Crystal; Symmetry; Case; Method; Remark; Highest zone-center phonon frequency [cm⁻¹]
BeZn3Te4; P-43m; +1.5% biaxial strain in the (111) plane; DFT-PBEsol; without LO-TO splitting; 426
ZnIr2V; P4/mmm; (001) biaxial strain, ε = -2%; PET-OMat-S (machine-learned potential); without LO-TO splitting; 272